Calculated properties

We ran DFT-PBEsol on the (011) twin boundary of C54 TiSi₂ with an interstitial N atom (one solute per 1.13 nm² of boundary, lattice parameters ordered a < b < c) (remark: not checked against measurements) and found that its segregation energy for the energetically preferred site, interstitial solute in bulk TiSi₂ as reference (negative = stable segregation) is -0.29 eV.
We ran DFT-r2SCAN on interstitial C at the coincidence interface of C54 TiSi2(001) with Ta-terminated WC-type TaN(0001) (most stable interstitial site, one solute atom per 1.38 nm², matched at 7:19 surface cells, rotated by 4.2°, TaN strained by -1.2% and -1.8%, with a the shortest axis and c the longest) (remark: not checked against measurements; an idealized interface, with no sites tried inside the TaN; the host has moments that may be an artifact) and found that its segregation energy from the TiSi₂ lattice interior, interstitial reference site (negative = stable segregation) is -2.18 eV.
We ran DFT-r2SCAN on interstitial N at the coincidence interface of C54 TiSi2(001) with bcc Ta(110) (solute areal density 1/(1.18 nm²), lattice-matched with 6:15 surface cells at a relative rotation of 10.7°, Ta lattice strained 1.6% and 0.2%, lattice parameters ordered a < b < c) (remark: not checked against measurements; an idealized interface, with no sites tried inside the Ta) and found that its segregation energy for the energetically preferred site, interstitial solute in bulk TiSi₂ as reference (negative = stable segregation) is -3.31 eV.
We ran DFT-PBEsol on interstitial C at the metastable form of the coincidence interface of C54 TiSi2(001) with N-terminated wurtzite AlN(000-1) (a single solute atom per 0.79 nm², 4:9 in-plane cell ratio, misoriented by 0.1°, AlN strained 2.5%/1.9%, shortest axis taken as a and longest as c) (remark: not checked against measurements; an idealized interface, with no sites tried inside the AlN; the clean interface may be only metastable) and found that its segregation energy for the energetically preferred site, interstitial solute in bulk TiSi₂ as reference (negative = stable segregation) is -1.94 eV.
We ran DFT-r2SCAN on interstitial H at the coincidence interface of C54 TiSi2(001) with Ru(0001) (solute areal density 1/(0.79 nm²), lattice-matched with 1:3 surface cells at a relative rotation of 29.9°, Ru lattice strained 2% and 1.4%, lattice parameters ordered a < b < c) (remark: not checked against measurements; an idealized interface, with no sites tried inside the Ru) and found that its segregation energy for the energetically preferred site, interstitial solute in bulk TiSi₂ as reference (negative = stable segregation) is -0.10 eV.
When interstitial B at the C54-TiSi₂(001)/Ti-terminated TiN(111) coincidence interface (a single solute atom per 1.38 nm², 7:19 in-plane cell ratio, misoriented by 4.2°, TiN strained -3.1%/-3.6%, shortest axis taken as a and longest as c) is calculated with DFT-PBEsol (remark: not checked against measurements; an idealized interface, with no sites tried inside the TiN; the host has moments that may be an artifact; the interface was relaxed in a higher electronic state), the segregation energy for the energetically preferred site, interstitial solute in bulk TiSi₂ as reference (negative = stable segregation) is -1.16 eV.